Simulation summary

Hf3 O8 Sn1 (space group No. 24) / MS2 (remark: doubtful: it includes the strain energy of another functional's geometry) / energy relative to the C222 ordering: -1.174 meV/atom